First-principles data

* tetragonal SnSi5Ge6 (P-4m2, no. 115): PBEsol (remark: doubtful: the gap is so narrow that the bands may be inverted) harmonic average of the effective mass of holes over crystal directions 0.117 m0